crystal	space group	system	method	remark	result
boron nitride	F-43m	zinc at the boron position, defect charge +1, spin magnetic moment 2 μ_B	r2SCAN	rough, as its spin state depends on the k-points	d(Zn–N) to the closest N atom 1.79 Å; zinc–nitrogen separation for the 2nd through 4th closest neighboring nitrogen atoms 1.83 Å
wurtzite AlN	P63mc, no. 186	Zn atom occupying an Al lattice site (Zn_Al), charge -1	r2SCAN	-	d_Zn–N (3 nearest N) 2.01 Å; spring constant along the Zn–N axis for each of the 3 nearest N atoms 5.6 eV/Å²; distance between Zn and its 4th closest N neighbour 2.03 Å; Zn–N stretching force constant for the 4th nearest N atom 4.6 eV/Å²